Within RPBE, a vacancy–nitrogen defect pair (V_Al–N_i) in Os2Al3 (I4/mmm) (V_Al on the 2a site) (remark: not checked against measurements; a lower pair with a displaced host atom isn't counted; only metastable, as the same atoms are lower as a pair) is found to have a formation energy relative to that of N's most stable site (extreme Os-rich limit, where a native defect costs no energy) of 2.34 eV, a formation energy relative to that of N's most stable site (extreme Al-rich limit, where a native defect costs no energy) of 3.60 eV and a formation energy relative to that of N's most stable site (chemical potentials midway between their two extremes) of 2.85 eV.